With r²SCAN+rVV10, we obtain for the H_i defect in Bi3SbTe6 (R-3m) (an ordered alloy) a Bader charge of the H atom (defect charge +1) of -0.09 e and a Bader charge of the H atom (defect charge -1) of -0.33 e.
Calculations on the H_i defect in MgZnSe2 (P-4m2) (an ordered alloy) with r²SCAN+rVV10 yield a Bader charge of the H atom (defect charge +1) of -0.09 e and a Bader charge of the H atom (defect charge -1) of -0.67 e.